First-principles data

Task: estimate the r²SCAN+rVV10 result for a free-standing (111) slab of polar orthorhombic (Pca21) HfO2 with 5 cation layers (polar axis c, in-plane lattice relaxed, with areas as cut, bare) (remark: not checked against measurements; the k-mesh can miss a band edge).
Answer: IP of the P+ surface 4.97 eV, VBM depth below the vacuum level of the negative polar face 7.37 eV, χ (P⁺ surface) 2.13 eV, electron affinity of the negative polar surface 4.52 eV and calculated band gap (counting any surface states) 2.85 eV

Q: What does r²SCAN+rVV10 give for a free-standing (001) film of 4 cation layers cut from polar orthorhombic (Pca21) Hf0.5Zr0.5O2 (polar axis c, Hf and Zr in alternate planes, 1×2 cell, with 1 × (O²⁻ added on the positive face and O²⁻ taken off on the negative face) per 53 Å² cell) (remark: the same calculation in HSE06 missed its lab check; it may have no barrier to the lower form; only metastable; the k-mesh can miss a band edge)?
A: The ionisation energy from the bulk band edge (polarisation's positive face) is 8.43 eV and the IE from the bulk valence band edge (P⁻ face) is 7.70 eV.

Task: estimate the r²SCAN+rVV10 result for a freestanding (100)-oriented tetragonal ZrO2 (P42/nmc) thin film with a thickness of 8 cation layers (indexed on a 3.6 × 3.6 × 5.2 Å cell, at +1.5% biaxial strain, bare) (remark: not checked against measurements; it may have no barrier to the lower form; only metastable; the k-mesh can miss a band edge).
Answer: energy from the valence band maximum to the vacuum level (average of both surfaces) 6.22 eV, EA (average of both surfaces) 2.51 eV and calculated band gap (counting any surface states) 3.71 eV